Computed values

BaPdSeS (P21/m) by HSE06 (remark: doubtful: it includes the strain energy of another functional's geometry) => energy of mixing ΔE_mix (reference states: BaPdS2 and BaPdSe2, both in space group Cmcm) 4.228 meV atom⁻¹
Ba2Pd2Se3S (Pm) by HSE06 (remark: doubtful: it includes the strain energy of another functional's geometry) => energy of mixing ΔE_mix (reference states: BaPdS2 and BaPdSe2, both in space group Cmcm) 5.369 meV atom⁻¹